Calculated properties

Crystal, System, Theory, Remark, Electron affinity [eV]
GaS, isolated sheet, PBE0@PBE, -, 3.18
SnS2, "sheet, +3% biaxial strain in its plane", PBE+D3(BJ), -, 5.32
BiSbSe3, sheet, r2SCAN, doubtful, 4.93
MoSeTe, isolated sheet, r2SCAN, doubtful, 4.40
Pt4Tl2Bi3I3, isolated sheet, PBE, doubtful, 3.63
ZrSSe, isolated sheet, vdW-DF-C09, doubtful, 5.81
InTe, "isolated sheet, on the lattice of InSe", PBE0@PBE, -, 3.21
W3S4Se2, sheet, HSE06@PBE, doubtful, 3.00
Sb2Se3, isolated sheet, HSE06, -, 4.88
Hf3TiS8, "isolated sheet, -1% biaxial strain in its plane", HSE06+D3(BJ), -, 5.31
GeSe, "sheet, -2% biaxial strain in its plane", PBEsol, -, 3.37
PtS2, "sheet, on the lattice of PtSe2", AM05, -, 4.70